Ga2Al2SbAs3 (R3m), +4.5% biaxial strain in the (11-20) plane
functional: GFN1-xTB (tight binding)
V/N: 25 A^3/atom

TiSiO4 (P-6m2, no. 187), -0.5% [11-20] uniaxial strain
functional: rigid-ion Morse (force field)
V/N: 20 A^3/atom

Hg6S3Se2Te (Cm)
functional: DFT (PBEsol)
V/N: 28 A^3/atom

HfSi2O6 (C222, no. 21), +1% [010] uniaxial strain
functional: DFT (PBE)
V/N: 17 A^3/atom

In3GaSe3S (P3m1, no. 156), pressure: 2 GPa
functional: PET-OMAD-S+D3(BJ) (machine-learned potential)
V/N: 24 A^3/atom

Na2NbPO6 (R32, no. 155)
functional: DFT (PBE)
V/N: 15 A^3/atom

RhCuAl4 intermetallic (I422, no. 97), -2% [110] uniaxial strain
functional: AM05
V/N: 15 A^3/atom

HfMoN2 (hafnium molybdenum nitride) (P-6m2, no. 187)
functional: DFT (PBE)
V/N: 11 A^3/atom

CeIrSi3 (I4mm)
functional: DFT (PBE)
V/N: 18 A^3/atom

Ag2PbSnS4 (silver lead tin sulfide) (C2/m, no. 12), +0.8% [100] uniaxial strain
functional: DFT (PBEsol)
V/N: 20 A^3/atom

La2YLuO6 (lanthanum yttrium lutetium oxide) (Pm, no. 6), biaxially strained by -0.8% in the (100) plane
functional: DFT (PBE)
V/N: 15 A^3/atom

ZnSn3O4 (P4/mmm)
functional: rev-vdW-DF2
V/N: 17 A^3/atom